stannite Cu2CdSiTe4 in I-42m, +2.4% biaxial strain in the (110) plane; r2SCAN meta-GGA; me* 0.20 m_0
SrSnTi2O6 in No. 146; DFT-LDA (remark: doubtful); me* 3.69 m_0
α-Zn3P2 in P42/nmc; DFT (PBEsol) (remark: doubtful: the gap is so narrow that the bands may be inverted); me* 0.15 m_0
ordered Sn0.75Ge0.25O2 in No. 21; r2SCAN meta-GGA; me* 0.25 m_0
zinc cyanamide in No. 166; rSCAN; me* 0.67 m_0
Ga5N2P2As in Imm2, +2% uniaxial strain along [010]; r2SCAN meta-GGA; me* 0.11 m_0
LiAlW2O8 in No. 164; r2SCAN meta-GGA (remark: doubtful); me* 2.99 m_0
K4Ge4As2SbP in Cm; DFT (PBEsol); me* 0.13 m_0
K2CdSi in No. 63; MVS; me* 0.56 m_0
wurtzite gallium phosphide in No. 186, +1.5% shear, axes [1-100] and [0001]; GLLB-SC; me* 0.19 m_0; vs experiment: GaP (F-43m): electron mass = 0.25 m_e (n-type, cyclotron mass, B along [100], pulsed-field cyclotron resonance)
PdSBr in No. 12; r²SCAN+rVV10 (remark: doubtful); me* 0.63 m_0
C4H5N3O2 in No. 1; rVV10 (remark: doubtful); me* 2.54 m_0